Task: estimate the r²SCAN+U result for Co2Fe3W(PO4)6 (R3).
Answer: site moments (W) -0.44 μB

Task: estimate the r2SCAN result for Mg3PdGa12 (P4/mmm).
Answer: states at the Fermi level 0.38 per eV per atom

Q: What does r2SCAN give for TiNb5 (C2/m)?
A: The reflectance (450 nm) is 54 %, the reflectance (550 nm) is 53 %, the reflectance (633 nm) is 56 % and the reflectance (650 nm) is 59 %.

Q: What does r2SCAN give for Fe2Ni3Ir2 (C2/m)?
A: The states at the Fermi level per eV per atom of its element (Fe 3d) is 0.46, the states at the Fermi level per eV per atom of its element (Ni 3d) is 0.87 and the states at the Fermi level per eV per atom of its element (Ir 5d) is 1.00.

Q: What does r²SCAN+rVV10 shifted to the HSE06 gap give for Na2SrPuSe4 (P2/m)?
A: The theoretical onset above band gap is 0.25 eV, the onset of direct absorption at 10 per μm is 1.76 eV, the direct absorption at 589 nm is 15 per μm and the efficiency of an ideal solar cell 0.5 μm thick by direct absorption is 25.4 %.

Q: What does r²SCAN+U give for PbLaCoSbO6 (Pc)?
A: The sizes of spin moments (with spin-orbit coupling, Co) is 2.62 μB.

Q: What does r2SCAN give for Hf6NbZn5 (Immm)?
A: The states at Fermi level with spin-orbit coupling is 0.79 per eV per atom and the cohesive energy with spin-orbit coupling is 4.35 eV/atom.

Task: estimate the r²SCAN + spin-orbit coupling result for Rb5Br2Cl3 (C2/m).
Answer: valence spin splitting 0.00 meV, valence spin splitting coefficient α 0.00 eV Å, conduction spin splitting 0.00 meV and conduction spin splitting coefficient α 0.00 eV Å